[DFT-PBE] monoclinic Cr₃Se₄(110) surface, 10.5 Å film: mean distance to the nearest neighbour = 2.486 Å, distance between the film's outermost nuclei = 9.424 Å, shortest distance between two atoms = 2.428 Å
[optB88-vdW] Mo₂W(110) surface (space group I4/mmm), 11.1 Å film: work function = 4.90 eV
[DFT (LDA)] Bi₃SbTe₆ (space group R3m), Ge_Bi (site 2 of 3), 1 in 12 (remark: doubtful: it includes the strain energy of another functional's geometry): substitution energy = 0.52 eV
[PET-OMat-S (machine-learned potential)] Zn₂CuNaH₆ (space group Fm3̄m) (remark: doubtful: the cell and its end members may not have kept one structure): energy of mixing from NaZnH3 and CuZnH3 in the Pm-3m structure = -0.340 meV/atom
[DFT-PBEsol] LaY2AlO6 (space group R3), N substituting for O (next to 1 Al, 1 La and 2 Y), 8.33% N: net spin moment of the cell = 0.998 μB, largest spin moment on one atom = 0.479 μB
[DFT-PBE] CoVSi, (110) film, about 12 Å thick (on the ordered crystal's own axes), with Ga for the outermost Si: mean distance to the nearest neighbour = 2.315 Å, height between the outermost atoms = 9.891 Å, distance from a replaced site to the nearest atom of the rest of the film = 2.404 Å
[PBE0@PBE] InBiI₂Br₄ (space group P1), sheet, 1 layer: electron affinity = 3.97 eV
[PBE+D3(BJ)] SnZrHfSe₆ (space group P312), sheet, 2 layers: cleavage energy = 0.40 J/m²
[PET-MAD-S 1.6 (machine-learned potential)] Al₂InP₂As (space group Imm2), Sn_In, 1 in 5: substitution energy = 0.75 eV
[rVV10] NbScSe₄ (space group P2/m), sheet, 2 layers: work function = 5.70 eV
[PET-OMat-S (machine-learned potential)] 2H-tungsten diselenide (space group P6₃/mmc), As_Se, 1 in 16 (remark: doubtful: it includes the strain energy of another functional's geometry): substitution energy = 1.17 eV
[DFT (LDA)] B1 cesium iodide(001) surface, 15.6 Å film: ionization potential = 5.62 eV [experiment: CsI (Pm-3m): ionisation energy 6.45 eV (photoelectric threshold)]